We ran DFT (PBE) on antifluorite Na<sub>2</sub>Se [Fm-3m] (under an applied pressure of 1 GPa) and found that its hole mass (harmonic mean over directions) is 0.764 m_e. We ran PET-OMAD-S (machine-learned potential) on hexagonal W<sub>3</sub>VN<sub>4</sub> [P-6m2] and found that its elastic constant C44 is 121.6 GPa, its Poisson's ratio (Hill average) is 0.311, its longitudinal speed of sound in a polycrystal is 6.269 km/s, its transverse speed of sound in a polycrystal is 3.283 km/s and its elastic Debye temperature is 512.6 K. When rhombohedral NiRu [R-3m] is calculated with DFT (PBEsol), the lattice constant a is 2.587 Å, the lattice constant c is 12.45 Å, the density is 11.03 g/cm³ and the mean distance to the nearest neighbour is 2.557 Å. When trigonal GaBP<sub>2</sub> [P3m1] is calculated with GW (G₀W₀@PBE), the calculated band gap is 0.99 eV.